DFT results

A neutral C interstitial defect in InAuCuBi in P3m1 (relative to the pure elements, supercell of 36 atoms) was studied in HSE (remark: doubtful: it includes the strain energy of another functional's geometry), where its formation energy equals 4.4 eV.
A neutral Zn vacancy (site 2 of 2) in TiVZn6 in P-6m2 (24-atom cell, from the pure elements) was studied in PET-OMat-S (machine-learned potential), where its formation energy equals 1.3 eV.